Relaxed structures from a DFT study of an O dangling bond (backed by one Si) near the interface of amorphous SiO2 on monolayer MoS2

They can include metastable forms and reference structures, such as a clean host or a free molecule. Learned potentials proposed many of the starting structures, and made any amorphous part.

A reaction's end (H8Mo16O86S32Si41), relaxed in HSE06+D3(BJ):
183
Lattice="12.6898 0 0 0 10.9897 0 0 0 22.2049" pbc="T T T"
S 0.787 0.059 1.544
S 3.956 0.062 1.539
S 7.129 0.06 1.537
S 10.307 0.053 1.535
S 2.373 2.813 1.539
S 5.549 2.807 1.539
S 8.723 2.801 1.536
S 11.895 2.807 1.534
S 7.133 5.545 1.542
S 0.792 5.559 1.542
S 3.959 5.551 1.545
S 10.312 5.552 1.54
S 5.547 8.3 1.542
S 8.725 8.307 1.538
S 11.886 8.297 1.548
S 2.384 8.3 1.576
Mo 0.79 1.892 3.075
Mo 3.961 1.895 3.072
Mo 7.136 1.89 3.075
Mo 10.307 1.887 3.072
Mo 2.375 4.639 3.084
Mo 5.546 4.635 3.079
Mo 8.726 4.631 3.074
Mo 11.894 4.641 3.072
Mo 0.784 7.383 3.087
Mo 3.967 7.376 3.085
Mo 7.144 7.382 3.068
Mo 10.303 7.383 3.078
Mo 2.375 10.143 3.087
Mo 5.544 10.139 3.076
Mo 8.715 10.129 3.072
Mo 11.891 10.131 3.079
S 10.294 0.05 4.598
S 0.783 0.065 4.621
S 3.96 0.075 4.611
S 7.132 0.06 4.613
S 2.376 2.804 4.616
S 5.549 2.803 4.615
S 8.726 2.801 4.614
S 11.895 2.815 4.593
S 3.964 5.547 4.622
S 10.304 5.548 4.609
S 0.783 5.551 4.622
S 7.141 5.551 4.61
S 2.376 8.303 4.62
S 5.561 8.294 4.596
S 8.716 8.299 4.611
S 11.885 8.3 4.62
H 4.895 8.854 6.739
O 11.146 1.38 7.102
H 11.864 6.708 7.253
O 4.612 9.57 7.312
H 10.787 0.569 7.467
O 10.992 3.967 7.676
H 10.214 8.303 7.704
O 9.675 9.108 7.738
O 11.067 6.643 7.783
O 0.644 2.727 7.907
Si 11.704 2.563 8.035
O 7.185 9.842 7.996
Si 5.643 10.09 8.432
Si 10.854 5.266 8.636
O 5.29 0.651 8.704
Si 8.406 9.069 8.732
O 3.106 2.135 8.864
O 8.003 7.559 9.14
Si 1.551 2.322 9.198
O 9.358 5.326 9.225
Si 4.564 1.826 9.515
O 5.51 3.121 9.455
O 6.648 5.377 9.497
O 11.402 2.225 9.609
O 0.925 0.902 9.743
O 12.01 5.135 9.755
Si 8.054 6.104 9.802
O 5.49 9.274 9.813
O 8.732 9.838 10.111
Si 5.557 4.494 10.293
O 4.085 5.135 10.267
Si 12.149 1.052 10.444
O 1.308 3.449 10.355
O 1.671 6.035 10.435
O 11.191 10.741 10.412
Si 0.593 4.861 10.699
O 3.692 7.636 10.736
Si 4.537 8.94 11.048
Si 9.692 10.696 11.042
O 9.119 1.229 11.138
O 4.403 1.534 11.097
Si 3.151 6.175 11.055
O 3.473 10.128 11.298
O 8.141 6.05 11.418
O 5.88 4.346 11.881
O 12.452 1.445 11.984
O 10.578 5.965 12
Si 3.751 0.493 12.137
O 9.175 3.649 12.204
O 0.195 4.981 12.281
O 5.496 8.767 12.345
O 7.008 2.141 12.437
Si 8.627 2.136 12.386
Si 9.171 5.271 12.376
O 0.761 10.052 12.515
O 9.716 10.075 12.543
O 2.37 1.121 12.675
O 3.122 5.927 12.663
O 12.536 7.597 12.752
Si 0.843 0.645 12.88
Si 11.902 6.12 12.903
Si 6.084 3.297 13.083
O 4.779 0.08 13.321
Si 0.706 8.751 13.465
Si 5.794 9.823 13.539
O 7.31 10.341 13.546
O 9.095 1.321 13.725
O 4.692 2.778 13.732
O 2.213 8.186 13.7
Si 8.866 10.693 13.789
O 8.9 5.587 13.925
Si 2.784 6.706 14.038
O 6.898 3.915 14.348
O 0.428 0.861 14.415
O 11.433 5.98 14.449
O 1.622 5.975 14.921
O 4.152 6.813 14.905
O 5.53 9.086 14.937
O 0.078 9.264 14.88
Si 9.934 6.036 15.075
Si 4.105 2.843 15.244
O 9.375 10.073 15.17
O 2.846 3.815 15.25
O 9.361 7.471 15.533
Si 0.303 10.719 15.563
O 3.636 1.394 15.766
Si 4.828 7.947 15.831
Si 6.8 3.679 15.947
Si 1.828 4.793 16.012
O 5.23 3.436 16.254
O 9.956 5.005 16.314
Si 9.26 8.898 16.266
O 7.63 2.354 16.403
O 1.685 10.7 16.386
O 11.812 0.195 16.515
O 0.538 3.914 16.488
O 3.679 8.659 16.716
O 7.408 4.909 16.813
O 5.946 7.381 16.874
Si 2.71 0.815 16.952
O 7.865 9.124 17.082
O 10.522 8.925 17.253
O 2.463 5.416 17.37
Si 8.886 4.901 17.522
O 9.644 1.111 17.559
O 1.906 2.004 17.684
Si 8.402 2.09 17.814
Si 11.191 0.817 17.857
Si 0.645 3.013 17.858
Si 6.685 8.384 17.934
O 3.646 0.04 18.01
Si 3.864 9.43 18.129
O 12.004 2.176 18.209
O 8.997 3.511 18.333
O 9.196 6.122 18.501
O 5.454 9.29 18.528
O 12.672 8.509 18.72
Si 11.157 9.082 18.727
H 6.823 0.79 18.762
O 7.395 1.534 18.947
Si 2.12 5.234 18.958
O 11.26 10.683 19.032
O 1.018 4.032 19.058
O 2.73 8.837 19.109
O 7.426 7.79 19.238
H 3.983 4.149 19.552
O 1.508 6.577 19.573
Si 1.316 8.177 19.594
Si 8.897 7.217 19.651
O 10.113 8.298 19.701
O 3.461 4.911 19.8
O 8.83 6.575 21.12
O 0.963 8.74 21.058
H 8.04 6.109 21.4
H 1.623 8.648 21.753

A reaction's end (H8Mo16O86S32Si41), relaxed in HSE06+D3(BJ):
183
Lattice="12.6898 0 0 0 10.9897 0 0 0 22.2049" pbc="T T T"
S 0.871 0.077 1.492
S 4.038 0.081 1.492
S 7.208 0.082 1.49
S 10.386 0.074 1.484
S 2.455 2.832 1.494
S 5.627 2.829 1.497
S 8.801 2.824 1.491
S 11.975 2.826 1.487
S 0.876 5.574 1.497
S 4.038 5.573 1.501
S 7.207 5.564 1.506
S 10.393 5.57 1.493
S 2.465 8.324 1.511
S 5.624 8.319 1.498
S 8.802 8.327 1.49
S 11.975 8.318 1.49
Mo 0.871 1.911 3.027
Mo 4.04 1.913 3.029
Mo 7.216 1.911 3.031
Mo 10.388 1.907 3.025
Mo 2.456 4.657 3.039
Mo 5.623 4.655 3.039
Mo 8.806 4.652 3.03
Mo 11.975 4.66 3.025
Mo 0.871 7.406 3.032
Mo 4.04 7.4 3.041
Mo 7.223 7.404 3.026
Mo 10.386 7.405 3.025
Mo 8.796 10.15 3.022
Mo 2.456 10.157 3.035
Mo 5.625 10.159 3.03
Mo 11.972 10.15 3.026
S 10.376 0.068 4.546
S 11.975 2.832 4.549
S 0.864 0.081 4.568
S 4.039 0.09 4.564
S 7.214 0.079 4.566
S 2.453 2.822 4.571
S 5.627 2.822 4.572
S 8.807 2.821 4.568
S 0.863 5.575 4.572
S 4.04 5.57 4.58
S 7.221 5.572 4.567
S 10.388 5.573 4.56
S 2.452 8.324 4.574
S 5.638 8.318 4.553
S 8.801 8.32 4.562
S 11.969 8.32 4.565
H 5.002 8.904 6.676
O 11.138 1.386 7.088
H 11.747 6.628 7.148
O 4.662 9.531 7.321
H 10.786 0.561 7.423
O 10.979 3.955 7.709
O 11.051 6.626 7.809
H 10.227 8.303 7.766
O 9.694 9.111 7.818
O 0.63 2.721 7.936
Si 11.691 2.547 8.048
O 7.209 9.859 8.069
Si 5.652 10.083 8.459
O 5.269 0.64 8.721
Si 10.838 5.254 8.666
Si 8.418 9.068 8.802
O 3.091 2.142 8.886
Si 1.537 2.319 9.224
O 7.999 7.555 9.193
O 9.343 5.312 9.265
Si 4.545 1.813 9.533
O 5.497 3.106 9.485
O 6.628 5.375 9.521
O 11.385 2.183 9.617
O 0.925 0.894 9.773
O 11.982 5.126 9.801
Si 8.039 6.092 9.835
O 5.474 9.284 9.848
O 8.74 9.814 10.198
Si 5.542 4.483 10.311
O 4.063 5.113 10.308
O 1.286 3.442 10.387
Si 12.145 1.031 10.466
O 1.65 6.026 10.49
O 11.208 10.704 10.472
Si 0.569 4.85 10.739
O 3.685 7.62 10.748
O 4.37 1.51 11.113
Si 3.137 6.168 11.084
Si 4.521 8.928 11.074
Si 9.715 10.67 11.116
O 9.169 1.214 11.207
O 3.442 10.101 11.336
O 8.117 6.019 11.452
O 5.875 4.33 11.898
O 12.449 1.446 12.004
O 10.555 5.971 12.045
Si 3.729 0.471 12.161
O 9.189 3.641 12.279
O 0.172 4.969 12.326
O 7.032 2.128 12.444
Si 8.652 2.121 12.441
Si 9.152 5.267 12.422
O 5.471 8.744 12.38
O 0.732 10.043 12.566
O 9.734 10.066 12.625
O 2.356 1.095 12.733
O 3.123 5.948 12.702
O 12.515 7.579 12.827
Si 0.817 0.64 12.918
Si 11.876 6.104 12.954
Si 6.097 3.271 13.08
O 4.769 0.064 13.336
Si 0.671 8.751 13.526
Si 5.782 9.809 13.564
O 7.301 10.317 13.566
O 4.71 2.705 13.702
O 9.072 1.306 13.797
O 2.182 8.192 13.77
Si 8.85 10.675 13.854
O 8.864 5.608 13.963
Si 2.791 6.728 14.073
O 0.369 0.869 14.444
O 6.862 3.899 14.371
O 11.404 5.934 14.499
O 0.037 9.272 14.934
O 2.684 3.614 15.019
O 1.658 5.949 14.972
O 4.143 6.822 14.962
O 5.509 9.096 14.975
Si 9.902 6.026 15.123
Si 4.052 2.789 15.167
O 9.322 10.063 15.253
O 9.37 7.471 15.593
Si 0.278 10.732 15.603
O 3.71 1.371 15.826
Si 1.813 4.637 15.874
Si 4.801 7.979 15.886
Si 6.671 3.755 15.97
O 5.044 3.634 16.173
O 9.866 4.984 16.355
Si 9.229 8.884 16.352
O 1.699 10.709 16.356
O 7.364 2.397 16.532
O 0.511 3.964 16.52
O 11.828 0.202 16.602
O 7.305 4.982 16.807
O 3.631 8.675 16.752
O 5.892 7.397 16.938
Si 2.708 0.809 16.97
H 3.726 4.787 17.194
O 7.833 9.079 17.17
O 2.775 4.992 17.251
O 10.497 8.939 17.336
O 9.641 1.319 17.396
O 1.876 2.022 17.623
Si 8.774 4.954 17.55
Si 8.319 2.116 17.827
Si 11.12 0.907 17.859
Si 0.641 3.038 17.892
Si 6.615 8.395 18.024
O 3.591 0.045 18.068
O 11.99 2.227 18.246
Si 3.786 9.427 18.187
O 8.808 3.572 18.381
O 9.105 6.199 18.491
O 1.263 6.634 18.504
O 5.364 9.277 18.599
Si 11.02 9.194 18.846
O 7.564 1.237 18.942
Si 2.124 5.32 18.949
O 1.073 4.063 19.047
O 12.558 8.756 19.033
H 6.636 1.363 19.133
O 2.598 8.873 19.122
O 11.011 10.815 19.066
O 7.317 7.788 19.341
Si 1.247 7.991 19.401
Si 8.805 7.237 19.704
O 9.971 8.371 19.776
O 3.277 5.486 19.928
O 1.201 7.623 20.972
O 8.801 6.508 21.129
H 1.944 7.067 21.236
H 8.007 6.072 21.447
